Simulation summary

Fe2TeSeS2 (#6) | PBEsol+DMFT | calculated band gap E_g: 0.00 eV
intermetallic In5Ga3Bi8 (#12) | r2SCAN | average nearest-neighbor distance at the 6-coordinate Bi site: 3.074 Å
intermetallic Fe3Mn (#10) | PBEsol | magnetic moment per atom: 1.77 Bohr magnetons per atom
intermetallic Rh4Ir (#166) | r2SCAN | near-Fermi-level density of states (DOS, window half-width ≈ 0.2 eV): 1.184 states/eV per atom
lithium indium gallium selenide (LiInGa4Se8) (#111) | PET-OMAD-S (machine-learned potential) | formation enthalpy: -0.63 eV per atom
A15 AuTa3 (#223) | r2SCAN | bulk elastic modulus: 217 GPa
strontium nickel manganese germanide (SrNiMnGe2) (#119), under biaxial strain of -0.5% in the (110) plane | PBEsol | magnetic moment per atom: 0.55 Bohr magnetons per atom
cobalt gallium sulfide (CoGa2S4) (#82), parallel spins | LDA+U | magnetic moment per atom: 0.43 Bohr magnetons per atom
gallium aluminum nitride (Ga2Al3N5) (#139) | HSE06 | volume: 8.7 Å^3/atom
HfBaSb2O8 (#12), under biaxial strain of -0.75% in the (001) plane | PBEsol | volume: 16.7 Å^3/atom
intermetallic Fe10CoPd (#12), uniaxially strained by -2% along [010] | PBEsol | magnetic moment per atom: 2.25 Bohr magnetons per atom
InZnPS (#160) | HSE06 | calculated lowest direct bandgap: 1.701 eV | harmonic average of the effective mass of holes over crystal directions: 0.261 mₑ
NaSnAs (R-3m) | rev-vdW-DF2 | formation enthalpy: -0.26 eV per atom
barium strontium rhodium oxide (Ba3SrRh2O8) (#164) | MACE-MPA-0 (machine-learned potential) | formation enthalpy: -1.83 eV per atom
Pt2TiS2Se4 (#164), under biaxial strain of -2% in the (0001) plane | HSE06+D3(BJ) | calculated band gap E_g: 0.25 eV
scandium cobalt aluminum oxide (Sc2CoAlO6) (#146) | AM05 | electron band mass: 4.29 mₑ
cesium tin oxide (Cs2Sn2O5) (#12) | LDA | electron band mass: 0.33 mₑ
cesium uranium sulfide (Cs2US4) (#139) | GAM | lowest ω_opt(Γ) (< 0 if imaginary): 47.75 cm-1
KRbCl2F12 (#148), under biaxial strain of -1% in the (11-20) plane | r2SCAN (remark: doubtful) | harmonic average of the effective mass of holes over crystal directions: 5.584 mₑ
scandium oxide (Sc2O3) (#61), +3.6% (100) biaxial strain, out-of-plane dimension fixed | HSE06 (remark: doubtful) | harmonic average of the effective mass of holes over crystal directions: 1.432 mₑ
scandium manganese cadmium carbide (Sc2MnCdC) (#123), same cell size and shape as Sc2MnAuC | PBEsol (remark: doubtful) | near-Fermi-level density of states (DOS, window half-width ≈ 0.2 eV): 0.652 states/eV per atom | largest local spin magnetic moment μ_spin: 0.000 μB
Pd6SiC2 (#174), same cell size and shape as Ti6SiC2 | r2SCAN | near-Fermi-level density of states (DOS, window half-width ≈ 0.2 eV): 0.258 states/eV per atom
cyclododecasulfur (S), +2.4% (010) biaxial strain, out-of-plane dimension fixed | r2SCAN+D3(BJ) | strain energy E_s: 1.445 meV per atom | average in-plane stress (tensile positive): 0.506 GPa
chromium tantalum niobium boride (CrTa4NbB6) (#10) | r2SCAN | volume: 11.6 Å^3/atom